Relaxed structures from a DFT study of these cases:
- the etch step (*Si)(*SiH)SiF2 + F2(g) → (*Si)SiF3 + *SiHF (F2 breaking the Si-Si chain bond; once the site has reacted with 1 HF) on Si(110), with one H on each top Si atom
- the etch step F2(g) → F (on a further Si and its neighbour Si) + F (on the site's own Si), with the surface's Si-Si parted (the first reaction of F2 near the Si-Si chain bond of (*Si)(*SiH)SiF2; once the site has reacted with 1 HF) on Si(110), with one H on each top Si atom

They can include metastable forms, forms that only their symmetry keeps from distorting, and reference structures, such as a clean host or a free molecule. Many lattices were held, and may come from another functional. Learned potentials proposed many of the starting structures, and made any amorphous part.

A slab (4 F, 24 H and 60 Si atoms), relaxed in r2SCAN+rVV10 with the first 24 atoms held:
88
Lattice="11.531 0 0 0 10.8715 0 0 0 25" pbc="T T F"
H 0 0.874 6
H 3.844 0.874 6
H 7.687 0.874 6
H 1.922 3.203 6
H 5.766 3.203 6
H 9.609 3.203 6
H 0 6.309 6
H 3.844 6.309 6
H 7.687 6.309 6
H 1.922 8.639 6
H 5.766 8.639 6
H 9.609 8.639 6
Si 0 0 7.214
Si 3.844 0 7.214
Si 7.687 0 7.214
Si 1.922 4.077 7.214
Si 5.766 4.077 7.214
Si 9.609 4.077 7.214
Si 0 5.436 7.214
Si 3.844 5.436 7.214
Si 7.687 5.436 7.214
Si 1.922 9.513 7.214
Si 5.766 9.513 7.214
Si 9.609 9.513 7.214
Si 0.01 1.39 9.1
Si 3.853 1.367 9.126
Si 7.675 1.369 9.126
Si 1.939 2.722 9.119
Si 9.6 2.713 9.114
Si 0 6.788 9.116
Si 3.854 6.776 9.143
Si 7.672 6.784 9.124
Si 1.925 8.139 9.117
Si 9.606 8.145 9.113
Si 5.761 8.154 9.127
Si 5.765 2.74 9.194
Si 3.831 0.001 11.031
Si 7.68 0.01 11.037
Si 0.014 0.054 11.009
Si 9.597 4.059 11.03
Si 0.005 5.386 10.998
Si 7.684 5.423 11.045
Si 1.904 9.536 10.998
Si 5.757 9.53 11.032
Si 9.635 9.578 10.969
Si 1.937 4.051 11.051
Si 3.848 5.42 11.082
Si 5.762 4.053 11.213
Si 7.761 6.94 12.822
Si 9.7 8.197 12.821
Si 0.006 6.772 12.86
Si 3.834 6.848 12.936
Si 1.892 8.153 12.876
Si 5.773 8.185 12.943
Si 3.794 1.267 13.01
Si 7.711 1.279 13.018
Si 11.527 1.383 12.955
Si 1.933 2.727 12.999
Si 9.586 2.711 12.956
Si 5.74 2.578 13.165
H 6.51 4.834 14.301
Si 7.748 5.567 14.657
Si 9.575 4.129 14.825
Si 11.478 5.472 14.794
Si 1.845 9.443 14.812
Si 9.699 9.407 14.789
Si 11.526 10.856 14.83
Si 1.865 4.156 14.873
Si 5.786 9.471 14.904
Si 3.782 10.71 14.888
Si 7.794 10.711 14.887
Si 3.545 5.797 15.001
H 4.867 5.391 15.528
Si 5.638 2.852 15.551
F 7.52 6.387 16.021
H 11.478 6.361 15.993
H 3.045 6.825 15.952
H 9.753 8.48 15.957
H 1.729 8.587 16.026
H 8.065 0.646 16.106
H 3.612 0.663 16.113
H 11.516 0.819 16.069
H 1.743 3.342 16.112
H 9.525 3.32 16.077
H 5.77 8.531 16.063
F 5.923 1.417 16.174
F 4.207 3.14 16.173
F 6.65 3.742 16.395

A slab (4 F, 24 H and 60 Si atoms), relaxed in r2SCAN+rVV10 with the first 24 atoms held:
88
Lattice="11.531 0 0 0 10.8715 0 0 0 25" pbc="T T F"
H 0 0.874 6
H 3.844 0.874 6
H 7.687 0.874 6
H 1.922 3.203 6
H 5.766 3.203 6
H 9.609 3.203 6
H 0 6.309 6
H 3.844 6.309 6
H 7.687 6.309 6
H 1.922 8.639 6
H 5.766 8.639 6
H 9.609 8.639 6
Si 0 0 7.214
Si 3.844 0 7.214
Si 7.687 0 7.214
Si 1.922 4.077 7.214
Si 5.766 4.077 7.214
Si 9.609 4.077 7.214
Si 0 5.436 7.214
Si 3.844 5.436 7.214
Si 7.687 5.436 7.214
Si 1.922 9.513 7.214
Si 5.766 9.513 7.214
Si 9.609 9.513 7.214
Si 3.852 1.365 9.123
Si 7.684 1.362 9.133
Si 11.515 1.374 9.114
Si 1.922 2.708 9.12
Si 9.598 2.726 9.125
Si 0.003 6.79 9.122
Si 3.851 6.792 9.121
Si 7.685 6.785 9.136
Si 9.61 8.143 9.119
Si 1.924 8.153 9.123
Si 5.771 8.154 9.126
Si 5.764 2.731 9.155
Si 3.856 0.014 11.042
Si 11.506 0.03 11.029
Si 1.928 4.06 11.036
Si 0.006 5.411 11.024
Si 3.838 5.429 11.035
Si 5.78 9.526 11.033
Si 9.611 9.498 11.032
Si 1.901 9.578 10.99
Si 7.708 10.87 11.049
Si 5.768 4.061 11.12
Si 9.608 4.06 11.059
Si 7.685 5.416 11.056
Si 3.753 6.933 12.83
Si 0.01 6.792 12.909
Si 9.6 8.097 12.92
Si 5.75 8.155 12.932
Si 1.85 8.25 12.89
Si 3.861 1.341 12.987
Si 7.731 1.293 13.013
Si 0.008 1.361 12.971
Si 1.944 2.71 12.963
Si 5.811 2.656 13.048
Si 9.618 2.72 12.998
Si 7.653 6.761 12.975
H 5.007 4.961 14.341
Si 3.716 5.628 14.722
Si 1.955 4.112 14.845
Si 0.053 5.468 14.836
Si 9.659 9.415 14.833
Si 9.682 4.128 14.89
Si 7.746 5.458 14.938
Si 1.919 9.524 14.857
Si 5.765 9.468 14.866
Si 7.739 10.722 14.893
Si 3.859 10.834 14.884
Si 11.52 10.842 14.865
Si 6.199 3.696 15.154
F 7.15 2.637 15.925
H 0.068 6.35 16.041
H 3.963 6.367 15.988
H 9.708 8.535 16.041
H 1.908 8.588 16.022
H 3.867 0.84 16.094
H 11.471 0.829 16.086
H 2.022 3.309 16.099
H 9.753 3.277 16.112
H 7.758 6.369 16.121
H 5.732 8.566 16.056
H 7.824 0.546 16.198
F 5.016 3.686 16.258
F 6.851 4.492 18.232
F 8.234 4.523 18.469

A slab (4 F, 24 H and 60 Si atoms), relaxed in r2SCAN+rVV10 with the first 24 atoms held:
88
Lattice="11.531 0 0 0 10.8715 0 0 0 25" pbc="T T F"
H 0 0.874 6
H 3.844 0.874 6
H 7.687 0.874 6
H 1.922 3.203 6
H 5.766 3.203 6
H 9.609 3.203 6
H 0 6.309 6
H 3.844 6.309 6
H 7.687 6.309 6
H 1.922 8.639 6
H 5.766 8.639 6
H 9.609 8.639 6
Si 0 0 7.214
Si 3.844 0 7.214
Si 7.687 0 7.214
Si 1.922 4.077 7.214
Si 5.766 4.077 7.214
Si 9.609 4.077 7.214
Si 0 5.436 7.214
Si 3.844 5.436 7.214
Si 7.687 5.436 7.214
Si 1.922 9.513 7.214
Si 5.766 9.513 7.214
Si 9.609 9.513 7.214
Si 3.852 1.367 9.119
Si 7.689 1.361 9.134
Si 11.512 1.372 9.12
Si 1.921 2.704 9.115
Si 9.596 2.725 9.13
Si 0 6.791 9.12
Si 3.854 6.796 9.116
Si 7.689 6.786 9.131
Si 1.92 8.152 9.116
Si 5.777 8.156 9.122
Si 9.611 8.15 9.131
Si 5.767 2.729 9.161
Si 3.856 0.011 11.027
Si 11.504 0.035 11.047
Si 1.939 4.056 11.028
Si 0.009 5.396 11.011
Si 3.853 5.421 11.017
Si 7.669 5.418 11.048
Si 1.901 9.582 10.975
Si 5.788 9.554 11.008
Si 7.719 0.015 11.062
Si 5.77 4.044 11.139
Si 9.601 4.072 11.063
Si 9.612 9.484 11.068
Si 3.772 6.945 12.784
Si 1.841 8.219 12.842
Si 1.999 2.688 12.941
Si 0.019 6.764 12.895
Si 5.736 8.213 12.908
Si 3.886 1.301 12.982
Si 7.694 1.316 13.032
Si 0.024 1.376 13.001
Si 9.602 2.724 13.004
Si 7.605 6.771 12.953
Si 9.591 8.063 12.968
Si 5.778 2.697 13.115
H 5.349 5.405 14.588
Si 3.862 5.752 14.737
Si 2.242 4.085 14.807
Si 0.341 5.441 14.798
Si 1.883 9.456 14.806
Si 7.164 5.527 14.919
Si 9.623 9.42 14.855
Si 5.727 9.491 14.881
Si 7.708 10.743 14.909
Si 3.781 10.797 14.886
Si 11.514 10.809 14.864
Si 10.108 3.95 14.951
Si 6.262 3.301 15.436
F 8.983 5.147 15.46
F 5.679 1.798 15.782
H 0.257 6.27 16.038
H 7.034 6.53 16.011
H 3.794 6.573 15.973
H 1.849 8.527 15.976
H 5.708 8.561 16.047
H 3.597 0.72 16.127
H 11.517 0.765 16.108
F 7.703 2.978 16.128
H 10.232 3.066 16.128
H 2.254 3.31 16.08
H 9.677 8.554 16.073
H 7.841 0.607 16.188
F 5.293 4.014 16.526

A slab (4 F, 24 H and 60 Si atoms), relaxed in r2SCAN+rVV10 with the first 24 atoms held:
88
Lattice="11.531 0 0 0 10.8715 0 0 0 27.5" pbc="T T F"
H 0 0.874 6
H 3.844 0.874 6
H 7.687 0.874 6
H 1.922 3.203 6
H 5.766 3.203 6
H 9.609 3.203 6
H 0 6.309 6
H 3.844 6.309 6
H 7.687 6.309 6
H 1.922 8.639 6
H 5.766 8.639 6
H 9.609 8.639 6
Si 0 0 7.214
Si 3.844 0 7.214
Si 7.687 0 7.214
Si 1.922 4.077 7.214
Si 5.766 4.077 7.214
Si 9.609 4.077 7.214
Si 0 5.436 7.214
Si 3.844 5.436 7.214
Si 7.687 5.436 7.214
Si 1.922 9.513 7.214
Si 5.766 9.513 7.214
Si 9.609 9.513 7.214
Si 3.856 1.37 9.127
Si 7.675 1.365 9.128
Si 11.522 1.389 9.1
Si 1.93 2.714 9.115
Si 9.591 2.718 9.115
Si 0.002 6.789 9.116
Si 3.86 6.782 9.124
Si 7.677 6.779 9.138
Si 1.929 8.145 9.113
Si 9.607 8.14 9.116
Si 5.768 8.154 9.126
Si 5.766 2.742 9.197
Si 3.852 0.02 11.045
Si 7.696 0 11.036
Si 11.52 0.049 11.006
Si 9.596 4.049 11.044
Si 1.936 4.058 11.034
Si 3.846 5.426 11.047
Si 11.528 5.384 10.997
Si 5.77 9.53 11.032
Si 9.625 9.536 10.999
Si 1.902 9.579 10.969
Si 7.685 5.416 11.068
Si 5.767 4.054 11.218
Si 3.764 6.922 12.836
Si 1.835 8.194 12.817
Si 11.523 6.774 12.855
Si 7.698 6.858 12.913
Si 5.746 8.178 12.94
Si 9.643 8.158 12.879
Si 3.825 1.296 13.03
Si 7.732 1.262 13.02
Si 0.012 1.374 12.951
Si 1.941 2.719 12.967
Si 9.604 2.709 12.979
Si 5.802 2.596 13.188
H 4.928 4.788 14.29
Si 3.748 5.58 14.698
Si 1.93 4.139 14.834
Si 0.036 5.483 14.794
Si 1.834 9.409 14.782
Si 9.688 9.433 14.824
Si 0.003 10.852 14.829
Si 9.682 4.127 14.855
Si 7.934 5.683 14.915
Si 5.74 9.464 14.902
Si 3.738 10.713 14.887
Si 7.748 10.697 14.898
H 6.602 5.129 15.242
Si 5.935 2.876 15.586
H 4.03 6.31 15.96
H 0.019 6.37 15.994
H 1.784 8.482 15.952
H 9.817 8.568 16.026
H 3.465 0.631 16.116
H 7.907 0.643 16.127
H 0.019 0.819 16.065
F 5.598 1.424 16.147
H 1.969 3.329 16.086
H 9.798 3.316 16.096
F 8.225 6.718 16.118
H 5.744 8.518 16.057
F 7.361 3.089 16.253
F 4.932 3.756 16.451

A slab (4 F, 24 H and 60 Si atoms), relaxed in r2SCAN+rVV10 with the first 24 atoms held:
88
Lattice="11.531 0 0 0 10.8715 0 0 0 27.5" pbc="T T F"
H 0 0.874 6
H 3.844 0.874 6
H 7.687 0.874 6
H 1.922 3.203 6
H 5.766 3.203 6
H 9.609 3.203 6
H 0 6.309 6
H 3.844 6.309 6
H 7.687 6.309 6
H 1.922 8.639 6
H 5.766 8.639 6
H 9.609 8.639 6
Si 0 0 7.214
Si 3.844 0 7.214
Si 7.687 0 7.214
Si 1.922 4.077 7.214
Si 5.766 4.077 7.214
Si 9.609 4.077 7.214
Si 0 5.436 7.214
Si 3.844 5.436 7.214
Si 7.687 5.436 7.214
Si 1.922 9.513 7.214
Si 5.766 9.513 7.214
Si 9.609 9.513 7.214
Si 0.01 1.39 9.1
Si 3.853 1.367 9.126
Si 7.675 1.369 9.125
Si 1.939 2.722 9.119
Si 9.601 2.713 9.113
Si 0.001 6.787 9.116
Si 3.854 6.776 9.143
Si 7.673 6.784 9.124
Si 1.925 8.139 9.116
Si 9.607 8.144 9.113
Si 5.761 8.153 9.125
Si 5.765 2.741 9.194
Si 3.831 0 11.03
Si 7.681 0.008 11.033
Si 0.014 0.055 11.01
Si 9.597 4.06 11.029
Si 0.006 5.386 10.999
Si 7.684 5.424 11.046
Si 1.903 9.535 10.998
Si 5.756 9.53 11.029
Si 9.636 9.576 10.969
Si 1.938 4.051 11.051
Si 3.848 5.421 11.082
Si 5.763 4.053 11.212
Si 7.76 6.94 12.825
Si 9.7 8.195 12.821
Si 0.006 6.77 12.862
Si 3.834 6.849 12.936
Si 1.891 8.153 12.877
Si 5.773 8.187 12.943
Si 3.798 1.267 13.009
Si 7.716 1.278 13.013
Si -0.001 1.382 12.957
Si 1.936 2.727 12.998
Si 9.589 2.711 12.954
Si 5.745 2.576 13.163
H 6.507 4.836 14.3
Si 7.746 5.565 14.659
Si 9.573 4.126 14.824
Si 11.477 5.468 14.796
Si 1.844 9.444 14.814
Si 9.698 9.406 14.788
Si 11.524 10.856 14.832
Si 1.867 4.154 14.873
Si 5.786 9.473 14.904
Si 3.782 10.711 14.888
Si 7.795 10.712 14.883
Si 3.544 5.799 15.002
Si 5.645 2.848 15.548
H 4.866 5.399 15.534
H 3.038 6.828 15.949
F 7.52 6.382 16.025
H 11.478 6.358 15.995
H 9.75 8.48 15.958
H 1.728 8.588 16.027
H 3.611 0.666 16.111
H 8.066 0.65 16.099
H 11.514 0.819 16.07
H 1.749 3.339 16.112
H 9.523 3.316 16.075
H 5.773 8.533 16.062
F 5.923 1.414 16.178
F 4.218 3.147 16.172
F 6.665 3.735 16.386

A slab (4 F, 24 H and 60 Si atoms), relaxed in r2SCAN+rVV10 with the first 24 atoms held:
88
Lattice="11.531 0 0 0 10.8715 0 0 0 27.5" pbc="T T F"
H 0 0.874 6
H 3.844 0.874 6
H 7.687 0.874 6
H 1.922 3.203 6
H 5.766 3.203 6
H 9.609 3.203 6
H 0 6.309 6
H 3.844 6.309 6
H 7.687 6.309 6
H 1.922 8.639 6
H 5.766 8.639 6
H 9.609 8.639 6
Si 0 0 7.214
Si 3.844 0 7.214
Si 7.687 0 7.214
Si 1.922 4.077 7.214
Si 5.766 4.077 7.214
Si 9.609 4.077 7.214
Si 0 5.436 7.214
Si 3.844 5.436 7.214
Si 7.687 5.436 7.214
Si 1.922 9.513 7.214
Si 5.766 9.513 7.214
Si 9.609 9.513 7.214
Si 3.856 1.368 9.125
Si 7.677 1.366 9.128
Si 11.521 1.389 9.1
Si 1.93 2.713 9.113
Si 9.591 2.721 9.119
Si -0.001 6.788 9.115
Si 3.859 6.786 9.122
Si 7.677 6.776 9.145
Si 1.925 8.144 9.111
Si 9.605 8.14 9.117
Si 5.771 8.153 9.125
Si 5.766 2.741 9.193
Si 3.851 0.002 11.031
Si 7.698 0 11.034
Si 11.518 0.051 11.008
Si 1.937 4.065 11.025
Si 3.846 5.434 11.045
Si 11.527 5.388 10.998
Si 5.777 9.523 11.033
Si 9.626 9.533 11.003
Si 1.897 9.573 10.969
Si 9.595 4.054 11.051
Si 7.683 5.418 11.084
Si 5.762 4.059 11.206
Si 3.772 6.923 12.843
Si 1.841 8.194 12.824
Si 0.006 1.393 12.942
Si 1.945 2.719 12.948
Si 7.696 6.841 12.945
Si 11.53 6.774 12.861
Si 5.754 8.179 12.949
Si 9.644 8.153 12.887
Si 3.813 1.28 13.005
Si 7.724 1.274 13.01
Si 9.592 2.722 12.993
Si 5.774 2.588 13.152
H 5.021 4.872 14.362
Si 3.779 5.596 14.717
Si 0.02 0.007 14.818
Si 1.97 4.13 14.815
Si 0.061 5.462 14.787
Si 1.839 9.42 14.784
Si 9.704 9.469 14.809
Si 9.68 4.129 14.878
Si 5.753 9.475 14.903
Si 3.747 10.72 14.88
Si 7.757 10.719 14.89
Si 8.11 5.87 15.037
Si 5.87 2.867 15.532
F 6.725 5.613 15.828
H 8.777 6.894 15.874
H 0.059 6.349 15.989
H 3.954 6.351 15.982
H 1.775 8.503 15.961
H 9.841 8.655 16.048
H 3.485 0.661 16.097
H 7.936 0.665 16.117
H 0.029 0.84 16.058
F 5.654 1.409 16.136
F 7.323 3.179 16.087
H 1.99 3.315 16.064
H 9.818 3.321 16.12
H 5.76 8.536 16.064
F 4.842 3.679 16.425
